Computed values

silicon-rich amorphous SiN:H containing 13 at.% hydrogen (modeled as Si52N56H16), reaction Si-N + H2O → Si-OH + H-N of one molecule with one Si-N bond, at one 1.73 Å bond picked as typical, with the attacked Si bonded to 1 H, 2 N and 1 Si, and the leaving N to 3 Si at angles of 108° and 127° to the bond by r2SCAN on r2SCAN+rVV10 geometries (remark: the same calculation in r2SCAN+rVV10 missed its lab check on reaction energies; the glass is a bond-switching model; the attacked bond doesn't fully break) => ΔrE relative to the infinitely separated molecule and glass, negative if exoergic 0.67 eV
rutile TiO2, titanium-site chromium by HSE06 (remark: a charge may not be stable; this method missed its lab check on levels) => zero-phonon transition energy for electron capture by the q = 0 defect 2.40 eV, reorganisation energy λ for electron capture by a centre of charge 0 0.90 eV, ⟨ħω⟩ (e⁻ capture, initial q = 0) 84 meV, lower bound to the Huang-Rhys S factor for electron capture at a centre in charge state 0 10.8, classical energy barrier to non-radiative electron capture by the defect in charge state 0 0.62 eV, luminescence band maximum for radiative capture of an electron by the defect with charge 0 1.50 eV
O-site vacancy in amorphous quaternary In–Ga–Zn–O, In:Ga:Zn = 1:1:4, mean over sites, Fermi level at the conduction band minimum, against ½O2 by DD-PBE0 (remark: a learned potential made the glass; not checked against measurements; some of its traps are shallow in r2SCAN, and may ionise in a larger cell) => E_form, charge state 0 3.59 eV
amorphous multicomponent oxide with In, Ga and Zn cations in a mole ratio of 2:3:1, O atom (neighbours Ga at 1.87 Å (which has 5 O), Ga at 1.87 Å (4 O), In at 2.14 Å (6 O); 2.33 Å from the defect) at interstitial H (charge -1; as H on metal; nearest metals In at 1.8 Å, Ga at 1.8 Å, Zn at 2.8 Å, Ga at 3.0 Å and In at 3.1 Å) by LAK on r2SCAN geometries (remark: such values missed their lab check; a learned potential made the glass; usually not the lowest form at this charge) => ¹⁷O quadrupole coupling C_Q (eQV_zz/h) 6.21 MHz, EFG asymmetry parameter η 0.17